amorphous InGaZnO4, Ga atom (bonded to 5 O at 1.87 to 1.99 Å), defect-free, quenched sample 2 by LAK on r²SCAN geometries (remark: such values missed their lab check; a learned potential made the glass) -> nuclear quadrupole coupling constant C_Q of ⁷¹Ga 10.4 MHz
Ga2O3 (amorphous), Ga atom (bonded to 5 O; 2.44 Å from the defect) at interstitial H (charge +1; as a hydroxyl; nearest metals Ga at 2.4 Å, Ga at 2.5 Å, Ga at 3.0 Å, Ga at 3.3 Å and Ga at 3.4 Å) by r²SCAN (remark: such values missed their lab check; a learned potential made the glass) -> nuclear quadrupole coupling constant C_Q of ⁷¹Ga 11.8 MHz, electric-field-gradient (EFG) asymmetry η 0.80